According to GGA-PBE, hexagonal diamond elemental silicon (P6$_{3}$/mmc) (under 8 GPa pressure) has a calculated smallest direct gap of 1.204 eV. Experimentally, Si (phase not stated) at ambient pressure has a smallest direct gap of 3.4 eV (4.2 K, at Γ point).

At the GGA-PBEsol level, tetragonal C2 Hf1 Si1 (P-4m2) (under uniaxial strain of -1% in the [100] direction) shows a strain energy of 1.088 meV/atom and a uniaxial stress σ (positive in tension) of -2.687 GPa.

At the r²SCAN level, NbRh3 (Pm-3m) shows a bulk resistivity at room temperature of 8.6 μΩ-cm.

At the GGA-PBEsol level, rhombohedral Al2 Ta3 Ti3 (R32) (lattice parameters set to Ti$_{3}$W$_{3}$Al$_{2}$ values) shows a density of states N(E) averaged over approximately E$_{F}$ ± 0.2 eV of 1.284 states/eV per atom.